DFT results

When a neutral C interstitial in Li3Ga2 in R-3m (35-atom cell) is calculated with DFT (PBEsol), the density of states within about 0.4 eV of the Fermi level is 0.209 states/eV per atom.